{"formula": "Ti2TaC2N", "sg": "P-3m1", "xc": "DFT (PBEsol)", "bulk modulus [GPa]": 299}